Computed values

Q: What does r2SCAN give for ScAlO3 [R-3]?
A: The enthalpy of formation is -3.51 eV atom⁻¹.

Q: What does r2SCAN give for CdBe15S16 [I-43m]?
A: The enthalpy of formation is -1.18 eV atom⁻¹.

Q: What does r2SCAN give for YZr4Si3 [Amm2] (NM calculation)?
A: The enthalpy of formation is -0.82 eV atom⁻¹.

Q: What does r2SCAN+rVV10 give for NbTcO6 [R3]?
A: The enthalpy of formation is -1.97 eV atom⁻¹.

Q: What does r2SCAN give for fluorite-type CoSi2 [Fm-3m]?
A: The enthalpy of formation is -0.40 eV atom⁻¹.
In the lab, it shows a formation enthalpy of -24.6 kcal/mol (298 K).

Q: What does r2SCAN give for LaOsSi [P4/nmm]?
A: The enthalpy of formation is -0.71 eV atom⁻¹.

Task: estimate the optB86b-vdW result for TlAs4O6Br [P6/mmm].
Answer: enthalpy of formation -1.21 eV atom⁻¹

Q: What does HSE06 give for LaGaBr4Cl2 [P2]?
A: The enthalpy of formation is -1.65 eV atom⁻¹.

Task: estimate the r2SCAN+rVV10 result for Ba5Pt3Sb [R3m].
Answer: enthalpy of formation -0.78 eV atom⁻¹

Q: What does r2SCAN+rVV10 give for Cs3TeI [P2_1/m]?
A: The enthalpy of formation is -1.39 eV atom⁻¹.

Task: estimate the r2SCAN+U result for ZnMnO3 [R-3].
Answer: enthalpy of formation -1.82 eV atom⁻¹

Task: estimate the r2SCAN+rVV10 result for RaAgAs [P4/nmm].
Answer: enthalpy of formation -0.71 eV atom⁻¹